Calculated properties

Ba2 In1 Sr1 (space group P4/mmm), Sr-site La (La_Sr), sublattice concentration 1/8
functional: DFT-HSE06
DOS near EF (about ±0.4 eV): 0.946 states/eV per atom